{"formula": "nitrogen incorporated in place of oxygen in the amorphous Ga2O3 network", "case": "at the position of a host O atom formerly bound to Ga (1.86 Å), Ga (1.86 Å) and Ga (1.91 Å)", "xc": "DD-PBE0", "remark": "a learned potential made the glass; not checked against measurements, and a related check on crystals missed; one site in one model; includes a lasting rearrangement of the glass", "charge-state transition level (+1/−1) under the CBM [eV]": 1.75, "charge-state transition level (+1/−1) referenced to the VBM [eV]": 3.23}
{"formula": "amorphous InGaZnO4 bearing 6.9 OH groups per square nanometer", "case": "surface Ga atom (bonded to 5 O; 4.4 Å below the adsorbate-free surface's top heavy atom) beside intact adsorbed SiHCl3, at a coverage of 0.86/nm²", "xc": "r2SCAN+rVV10", "remark": "one small patch, and a learned potential made the glass; the surface is metastable, as it has a lower form; at best metastable, as a reacted form is lower; a bond of the surface opens", "minimum bond distance r_min(Ga–O) [Å]": 1.85, "maximum Ga–O bond length [Å]": 1.99}
{"formula": "acetylacetone (enol) adsorbed on hydroxylated monoclinic HfO2(001), with 7.6 bridging OH per nm²", "case": "coverage 0.95 per nm², intact", "xc": "r2SCAN+rVV10", "remark": "at best metastable, as a reacted form is lower in r2SCAN+rVV10", "length of the shortest adsorbate-to-surface O-Hf bond [Å]": 2.29, "shortest hydrogen-to-acceptor distance, O-H···O, with the H from the adsorbate [Å]": 1.44, "largest C-O bond length change upon adsorption [Å]": -0.018, "largest O-H bond length change upon adsorption [Å]": 0.018, "largest Δd(C-C) on adsorption [Å]": 0.011}
{"formula": "BN", "sg": "F-43m", "case": "in tension along [110], other stresses relaxed", "xc": "PBEsol", "remark": "past the first instability in r2SCAN", "true stress at 15% elongation [GPa]": 80.9, "true stress at 17.5% elongation [GPa]": 85.7, "true stress at 20% elongation [GPa]": 88.5, "true stress at 22.5% elongation [GPa]": 89.4, "true stress at 25% elongation [GPa]": 88.8, "true stress at 27.5% elongation [GPa]": 86.5}
{"formula": "gas-phase reaction Mg(hfac)2 → Mg(hfac) + hfac", "case": "hfac: hexafluoroacetylacetonato", "xc": "ωB97M-V//PBE0-D3(BJ)", "remark": "not checked against measurements", "BDE_298 [kJ mol⁻¹]": 555.5, "ΔG_r at 298 K and 1 bar [kJ mol⁻¹]": 488, "ΔG_r at 500 K and 1 bar [kJ mol⁻¹]": 439, "ΔG_r at 700 K and 1 bar [kJ mol⁻¹]": 391}
{"formula": "gallium mononitride (GaN)", "case": "H at an interstitial site next to a N-site vacancy (H_{i}–V_{N}), charge 0, atom: N with 4 Ga at 1.92 to 1.96 Å, 3.3 Å from the defect", "xc": "r2SCAN", "remark": "the vacancy's electrons may be shared out unevenly", "QTAIM atomic charge of N in the ground state [e]": -1.61, "shift in the QTAIM atomic charge of N from its value in the defect-free crystal [e]": 0.00}
{"formula": "TiN(001)/a-Ta2O5/TiN(001) (+5.2 O/nm²)", "case": "N atom (bonded to 6 Ti at 2.09 to 2.13 Å; 4.3 Å into the electrode from the electrode's outer plane) in a stack", "xc": "PBEsol ΔSCF on r2SCAN geometries", "remark": "atoms' shifts narrowly missed their lab check; one small model of the interface", "N 1s CEBE (zero at E_F, scale calibrated to one measured line) [eV]": 397.47, "N 1s core-level shift (CLS) with respect to the mean line inside the electrode [eV]": 0.00, "nitrogen 1s binding energy shift excluding final-state screening, measured from the average line inside the electrode [eV]": 0.00, "screening part of the N 1s XPS chemical shift, measured from the mean peak position inside the electrode [eV]": 0.00}
{"formula": "reaction MnH(CO)3(g) → Mn(CO)3(g) + H(g)", "xc": "CCSD(T)//ωB97X-D3(BJ)", "remark": "not checked against measurements; some of this molecule's thresholds have a large triples correction; a ground state's spin is unsure; spin-contaminated", "bond dissociation energy D_0 [eV]": 2.59}
{"formula": "wurtzite cadmium monosulfide", "sg": "No. 186", "case": "Cr at an interstitial site (Cr_{i}), at the chemical-potential limit giving the lowest formation energy, Δμ(Cr) = -0.45 eV (elemental reference)", "xc": "r2SCAN+rVV10 with HSE06 band edges", "remark": "a lower state may be missing; not checked against measurements", "E_form at the VBM (q = +2) [eV]": -0.92, "E_form at the VBM (q = +1) [eV]": 0.26, "midgap formation energy [eV]": 1.31}
{"formula": "polar orthorhombic (Pca21) Hf0.5Zr0.5O2 with Ti on 9.38% of the cation sites", "case": "0 GPa, Zr15Hf14Ti3O64 quasirandom supercell, single configuration, single domain, 1-axis on the long axis, 3-axis on the polarization vector as defined from cubic fluorite", "xc": "r2SCAN+rVV10", "remark": "not checked against measurements", "piezoelectric coefficient e33 [C/m2]": -2.42, "piezoelectric coefficient e31 [C/m2]": -3.63, "piezoelectric coefficient e32 [C/m2]": -2.66, "piezoelectric coefficient e15 [C/m2]": -0.53, "piezoelectric coefficient e24 [C/m2]": 0.58}
{"formula": "Ru(0001) with one hcp-bound O atom per four top-layer Ru atoms (2×2 periodicity)", "case": "C atom (in C2H6NSi; bonded to 3 H and N; one of 2 alike) of reacted SiH3(NMe2) (split into C2H7NSi (on Ru) and 2 × H (on Ru)), at a coverage of 0.99/nm²", "xc": "RPBE ΔSCF on r2SCAN+rVV10 geometries", "remark": "not checked against measurements; other products may be lower; the hole is probably overscreened in this small cell", "core-level C 1s binding-energy shift (relative to C bonded to 3 H and N in gaseous SiH3(NMe2), after adding the adsorbate-free surface's work function) [eV]": -0.43}
{"formula": "surface reaction N2H4(ads) + F(ads) → NH2NH(ads) + HF(ads) on Mo(111)", "xc": "harmonic transition-state theory on optB88-vdW//rev-vdW-DF2", "remark": "the same calculation in rev-vdW-DF2 missed its lab check on barriers; a lower minimum lies just before the saddle", "lg(k_f/s⁻¹) at 200 °C, site-normalised, unit coverages": 6.8, "lg(k_f/s⁻¹) at 300 °C, site-normalised, unit coverages": 7.9, "lg(k_f/s⁻¹) at 400 °C, site-normalised, unit coverages": 8.6}
{"formula": "methylated a-SiO2 representing SiOCH, with surface densities of 2.8 nm⁻² for Si-CH3 and 1.4 nm⁻² for OH", "case": "reaction Ru(acac)2(CO)2 → Ru(acac)2(CO)* + CO (Ru(acac)2(CO)2 = bis(acetylacetonato)dicarbonylruthenium) at a full inhibitor layer of (dimethylamino)trimethylsilane (bound by SiMe3(NMe2) + H* → SiC3H9* + C2H7N; 0.7 per nm²), 1.45 nm² periodic slab, gas held at 10 Pa", "xc": "transition-state theory on ωB97M-V//r2SCAN+rVV10", "remark": "not checked against measurements; one patch of a glass that a learned potential made; the slab may have a lower form; with estimated vibrations", "log10(net TOF / s⁻¹) at 150 °C, without competing reactions": -11.9, "log10(net TOF / s⁻¹) at 250 °C, without competing reactions": -10.3, "log10(net TOF / s⁻¹) at 350 °C, without competing reactions": -9.1}
{"formula": "C54 TiSi2", "sg": "Fddd", "case": "F migration by the interstitial mechanism, path: the lowest for long-range travel along one line", "xc": "r2SCAN", "remark": "not checked against measurements", "diffusion energy barrier [eV]": 0.33}
{"formula": "SbH3 on clean Cu(111)", "case": "adsorbed without dissociation, 1.14/nm²", "xc": "r2SCAN+rVV10 in VASP", "remark": "this method missed its lab check; at best metastable, as a reacted form is lower in r2SCAN+rVV10", "E_ads (negative for stable adsorption) [eV]": -0.86}
{"formula": "H-terminated Si(111) (one H per surface Si atom)", "case": "ordered monolayer of the alkyne C8H6 (Si-H* + R-C≡CH → Si-CH=CHR*, R = phenyl), molecules packed at 3.13 per nm², 2 to a cell", "xc": "BEEF-vdW on rev-vdW-DF2 geometries", "remark": "this kind of calculation missed its lab check; such changes were mostly too negative", "coating-induced vacuum level shift without band bending [eV]": -0.80}
{"formula": "neutral N atom interacting with a neutral Rh atom in vacuum", "case": "b = 0 trajectory on the lowest electronic state found, as a function of relative translational energy", "xc": "scalar-relativistic ωB97M-V", "remark": "not checked against measurements", "distance of closest approach r_0 at E = 1000 eV [Å]": 0.4267, "distance of closest approach r_0 at E = 3000 eV [Å]": 0.2772}
{"formula": "2H-WSe2", "sg": "P63/mmc", "case": "N on Se's site next to Ta on W's site, 2H polytype, at the measured lattice, charge -1, Cs symmetry", "xc": "RPBE", "average distance between the defect N atom and 2 neighboring W atoms [Å]": 2.017}
{"formula": "free-standing monolayer 2H-MoS2", "xc": "r2SCAN+rVV10 + spin-orbit coupling", "remark": "such values missed their lab check", "absolute valence band edge energy on the vacuum scale [eV]": -6.12}
{"formula": "H2S on am-Al2O3 with a surface OH concentration of 7.2×10¹⁴ cm⁻²", "case": "adsorbed without dissociation, 0.90/nm²", "xc": "r2SCAN+rVV10", "remark": "one small patch, and a learned potential made the glass; the surface is metastable, as it has a lower form", "q_ads (Bader, net) [e]": 0.00, "vacuum level shift ΔE_vac due to adsorption [eV]": 0.36}
{"formula": "O vacancy in the vicinity of the a-InGaZnO4/a-Al2O3 interface", "case": "1.6 Å into the amorphous InGaZnO4 from interface 2, total charge +1, reaction: H in the O vacancy → the vacancy + H on a nearby anion", "xc": "r2SCAN + harmonic transition-state theory", "remark": "one path at one site in one model; the products have a lower arrangement; only H's modes are counted; no tunnelling; not checked against measurements", "reverse H/D kinetic isotope effect at 125 °C": 5.0, "reverse H/D kinetic isotope effect at 400 °C": 2.7}
{"formula": "the gas-phase reaction Nb(CH3)3Cl2 → Nb(CH3)Cl2 + C2H6", "xc": "ωB97M(2)//PBE0-D3(BJ)", "remark": "not checked against measurements", "enthalpy change for the reaction at 298 K [kJ mol⁻¹]": 76.8}
{"formula": "clean, flat Al-terminated P6322-Al5W(0001) surface", "case": "primitive in-plane cell", "xc": "r2SCAN + Boltzmann transport", "remark": "this method missed its lab check on pure metals", "non-specularity 1 − p of electron scattering (0 if specular)": 0.007, "surface-scattering contribution to the resistivity–thickness product per surface, thick-film limit [μΩ cm nm]": 0.31, "surface diffuseness 1 − p of the unrelaxed structure (0 = fully specular)": 0.015, "(ρ_film − ρ_0)·t/2 for a thick film with two identical, totally diffuse surfaces [μΩ cm nm]": 42.64}
{"formula": "germanium (Ge)", "case": "substitutional Os (OsGe), M_tot = 0 μ_B at q = 0, M_tot = 1 μ_B at q = -1", "xc": "DD-r2SCAN", "remark": "one charge would lose its carrier to a band; from an extrapolated curve; such barriers missed their lab check, and real ones can be far lower", "classical electron capture barrier at charge 0 from the configuration coordinate diagram [eV]": 0.04, "Marcus electron-capture barrier, q = 0 [eV]": 0.04, "classical hole capture barrier at charge -1 from the configuration coordinate diagram [eV]": 1.56, "Marcus barrier height for hole trapping at the defect with charge -1 [eV]": 1.53}
{"formula": "interstitial H near the interface of HfO2 on In-terminated InP(001)", "case": "0.1 Å into the amorphous HfO2 from interface 2, the lower cation-terminated (001) face of InP against HfO2, bonded to 1 O at charge +1, bonded to 1 O at charge -1", "xc": "HSE06", "remark": "one site in one model; the H stays a proton, with its electrons on the stack's own atoms", "net spin magnetic moment in charge state -1 [μ_B]": 0.00, "distance from the H atom to its nearest bonded neighbor, O, in the -1 charge state [Å]": 0.969, "partial charge of the hydrogen atom from intrinsic atomic orbitals, charge state -1 [e]": 0.40}
{"formula": "bare RuAl(110)", "case": "etch step HF(g) → F (on 1 Al) + H (on 1 Al and 2 Ru) (HF breaking its H-F bond), 1.00 nm² cell", "xc": "r2SCAN+rVV10", "remark": "not checked against measurements; r2SCAN+rVV10's magnetism here may be an artefact", "adsorption energy before reaction (negative if bound) [eV]": -0.34, "ΔE from the separated reactants to the product [eV]": -1.81}
{"formula": "2H-MoTe2", "sg": "P63/mmc", "case": "O on Te's site", "xc": "r2SCAN+rVV10", "Q_Bader(O), q = 0 [e]": -1.10}
{"formula": "wurtzite AlN", "sg": "P63mc", "case": "vacancy of N, in its lowest form at each charge", "xc": "DD-r2SCAN", "remark": "the spin is unsure; not checked against measurements", "charge-state -1 relaxation volume, Fermi level pinned to the valence band edge [Å3]": 1.4, "V_rel (q = -1, E_F = CBM) [Å3]": -5.6, "dΔE_f/dε for (001) in-plane biaxial strain (positive in tension), q = -1, ε_F = 0 at the VBM [meV/%]": -85, "minimum ∂E_form/∂ε over orientations, uniaxial tension along [100] with lateral relaxation, charge state -1, Fermi level at E_v [meV/%]": -58, "upper limit over orientations of the formation energy vs. tensile strain slope, uniaxial stress along [100], charge -1, Fermi energy at the valence band edge [meV/%]": 25}
{"formula": "amorphous hydrogenated silicon carbonitride (a-SiCN:H) containing 39 at.% hydrogen (Si36N22C28H54 model)", "case": "reaction Si-N + HBr → Si-Br + H-N of one molecule with one Si-N bond, a single 1.77 Å bond taken as typical, Si under attack has 1 Si–N and 3 Si–C bonds, leaving N bridges 3 Si with angles of 113° and 119° to the attacked bond", "xc": "r2SCAN on r2SCAN+rVV10 geometries", "remark": "barely checked against measurements; the glass is a bond-switching model; probably about 0.2 eV too low, to judge by coupled cluster on molecules; the highest of 2 saddles", "E_TS (vs. free gas + empty glass) [eV]": 1.32}
{"formula": "a regular Si-O bond near the interface of amorphous SiO2 on amorphous InGaZnO4 (model 2)", "case": "0.8 Å into the amorphous SiO2 from interface 2, total charge 0, reaction: Si-O + H2 → Si-H + H-O", "xc": "HISS", "remark": "one path at one site in one model; an end point may not be fully relaxed; not checked against measurements", "E_FS relative to neutral site + H2(g) [eV]": 1.80}
{"formula": "the reaction RhCl(CO)2* → RhCl(CO)* + CO* on Rh(111) precovered with 6.0 H per nm²", "case": "1.01 nm² cell", "xc": "RPBE//rev-vdW-DF2", "remark": "the saddle has no imaginary mode on a rigid slab; the saddle is mainly another motion than the bond's breaking", "forward barrier E_a,fwd, referenced to the adsorbed reactant [eV]": 0.20, "TS energy vs. gas-phase reactant [eV]": -1.48, "transition-state destabilisation relative to the clean surface, both energies referenced to the gas (positive = less stable) [eV]": 0.18}
{"formula": "B20 PtAl", "sg": "P213", "case": "(111) top surface, current along [10-1], single crystal with fully diffuse surfaces", "xc": "r2SCAN + a Boltzmann size-effect model", "remark": "not checked against measurements; its bulk resistivity comes from a calculation that missed its lab check; leaves out conduction by topological surface states", "ρ(295 K) of a square wire, w = h = 5 nm [μΩ-cm]": 105, "ρ(295 K) of a square wire, w = h = 10 nm [μΩ-cm]": 63.4, "ρ(295 K) of a square wire, w = h = 20 nm [μΩ-cm]": 42.3}